Computed values

Calculations on tetragonal PtS (-2.25% uniaxial strain along [001]) with GGA-PBEsol yield a bulk modulus of 156 GPa.